DFT results

We ran DFT-HSE06 on Nb4Mn4Ni4Tl3Ga (P-43m, no. 215) (remark: not the ground state; doubtful) and found that its V/N is 16.2 Å³ per atom.
We ran mBJ on WO3 (P-421m) (+1.5% shear strain between [110] and [001]) (remark: doubtful) and found that its direction-averaged hole mass m_h (harmonic mean) is 1.777 m_e.
When ordered Mg0.75Zn0.25S0.25Te0.25Se0.5 (Amm2, no. 38) is calculated with DFT-PBEsol (remark: doubtful), the total (electronic + ionic) dielectric constant is 8.7.
We ran DFT-PBEsol on PtZn7Ni (Fmm2, no. 42) and found that its frequency of the lowest Γ-point optical mode (negative values denote imaginary frequencies) is 89.16 cm⁻¹.
When Ta3Ru4Ti (I4/mmm, no. 139) is calculated with DFT-HSE06, the elastic constant C33 is 365.6 GPa, the elastic constant C44 is 80.80 GPa, the Poisson's ratio from the Hill-averaged bulk and shear moduli is 0.341, the isotropic aggregate V_P is 5.424 km s⁻¹, the transverse wave speed c_T in a polycrystalline solid is 2.666 km s⁻¹ and the elastic-constant Debye temperature T_D is 359.3 K.
We ran EAM (force field) on CoAl5 (P4/mmm) and found that its compression modulus is 82 GPa.
When a 2D form of InC12 is calculated with r²SCAN+rVV10 (remark: doubtful: it includes the strain energy of another functional's geometry), the enthalpy of formation is 0.07 eV per atom.
When TaPd7 (Fm-3m, no. 225) is calculated with MS2 (remark: doubtful: it includes the strain energy of another functional's geometry), the enthalpy of formation is -0.26 eV per atom.
We ran DD-RSH-CAM on alpha-Na2UO4 ([100]–[010] shear strain: +1.5%) and found that its calculated minimum direct band gap is 6.050 eV.
We ran SevenNet-0 (machine-learned potential) on Li2CdGeSe2Te2 (Fmm2, no. 42) (remark: without LO-TO splitting) and found that its highest optical phonon frequency at Γ is 314 cm⁻¹.
We ran optB88-vdW on RhSnTe (P21/c, no. 14) (remark: doubtful: it includes the strain energy of another functional's geometry) and found that its enthalpy of formation is -0.37 eV per atom.
When Mn2C (P63/mmc, no. 194) is calculated with DFT-HSE06, the elastic constant C33 is 869.7 GPa, the elastic constant C44 is 258.8 GPa, the Poisson's ratio from the Hill-averaged bulk and shear moduli is 0.215, the isotropic aggregate V_P is 9.444 km s⁻¹, the transverse wave speed c_T in a polycrystalline solid is 5.688 km s⁻¹ and the elastic-constant Debye temperature T_D is 920.3 K.
We ran rev-vdW-DF2 on V3Se2Te4 (P3m1, no. 156) (ferromagnetic) and found that its density of states within about 0.2 eV of the Fermi energy is 0.612 states/eV per atom, its electron spin polarization in an energy window around E_F is -14.45 % and its maximum local spin moment is 0.876 μ_B.
We ran DFT-r2SCAN on Co4AgRu5 (P4/mmm, no. 123) (remark: doubtful) and found that its magnetization M is 0.76 μB per atom.
We ran DFT-PBEsol on Mg4Au3Ge (R-3m) and found that its density of states within about 0.2 eV of the Fermi energy is 0.289 states/eV per atom.
When AuAlS2 (I-42d, no. 122) is calculated with PET-OMat-S (machine-learned potential), the frequency of the lowest Γ-point optical mode (negative values denote imaginary frequencies) is -37.23 cm⁻¹.